Computed values

harmonic transition-state theory on RPBE//rev-vdW-DF2 predicts that the fragmentation of adsorbed Al(CH3)BrCl into AlBrCl and CH3 adspecies on Al-terminated Al3Ti(110) has a log10 k_fwd (s⁻¹) at 200 °C of 8.3, a log10 k_fwd (s⁻¹) at 300 °C of 9.0, a log10 k_fwd (s⁻¹) at 400 °C of 9.5, a log10 of the site-normalized backward rate constant in s⁻¹ at unit coverages, 300 °C of 10.5 and a log10 of the reactive sticking coefficient at 300 °C of -0.5.
RPBE//rev-vdW-DF2 gives the reaction AlH3(N(CH3)3)* → AlH3* + N(CH3)3* on Al/Ni-terminated NiAl(110) precovered with 12.8 Al per nm² (0.94 nm² cell) (remark: only an estimate, as no saddle converged) a transition-state energy relative to the adsorbed reactant of 0.25 eV and an ETS − E(gas-phase reactant) of -0.16 eV.
r2SCAN gives an In atom (bonded to 6 O at 2.15 to 2.35 Å) in amorphous InGaZnO4 (cooled at 270 K/ps) (defect-free, quenched sample 5) (remark: such values missed their lab check, which had only other elements; a learned potential made the glass) a ¹¹⁵In quadrupole coupling C_Q (eQV_zz/h) of -158 MHz and an asymmetry parameter of the nuclear quadrupole interaction of 0.51.
r2SCAN+rVV10//rev-vdW-DF2 predicts that the reaction MoHCp(CO)2* → MoCp(CO)2* + H* on Mo(110) (remark: this method puts whole depositions too far uphill) has a reaction energy with each species adsorbed separately of -0.42 eV.
CCSD(T)//ωB97X-D3(BJ) predicts that the unimolecular gas-phase decomposition of NiCl2(NH3) to NiCl2 + NH3 (remark: not checked against measurements) has a bond cleavage energy at 0 K of 1.23 eV.
ωB97M-V//r2SCAN+rVV10 gives the reaction O-SiHMe2* + H2O → O-SiMe2(OH)* + H2 (co-reactant's ligand exchange; following O-H* + SiH2Me2 → O-SiHMe2* + H2; the grafted Si is bonded to one O of the surface) on amorphous SiO2 with 4.1 OH/nm² (1.45 nm² cell) (remark: r2SCAN+rVV10 missed its lab check on barriers; one patch of a glass that a learned potential made) an activation barrier relative to the adsorbed state of 1.49 eV, a transition-state energy relative to the separated reactants of 0.99 eV and a backward barrier from the adsorbed products of 2.29 eV.
BEEF-vdW on rev-vdW-DF2 geometries gives an ordered monolayer of the phosphonic acid C18H39O3P (R-PO(OH)2 → RPO3H* + ½ H2, R = octadecyl) on clean Cu(111) single-crystal surface (4.55 molecules per nm², 1 per cell) (remark: not checked against measurements) a grafting energy per molecule from the vapour onto the ungrafted surface (favourable when negative) of -1.80 eV and a work function of the bare surface of 4.97 eV.
HSE06-D3(BJ)//r2SCAN+rVV10 gives the etch step *HfCl2 + *O + HF(g) + H2O(g) → *HfCl2-F + *O-H + H2O(g) (HF splitting its H-F bond over HfCl2 and O, with H2O as the proton's relay) on monoclinic HfO2(-111) chlorinated to 2.3 terminal and 6.9 bridging Cl per square nanometre (at a site where one Hf atom starts bonded to O at 1.98, O at 2.03, O at 2.06, O at 2.17, O at 2.31, Cl at 2.42, Cl at 2.73 Å, 1.31 nm² cell) (remark: not checked against measurements; a better way to the gas may need less; includes the strain of a crowded layer) an energy change on desorption of the gaseous product of 0.69 eV.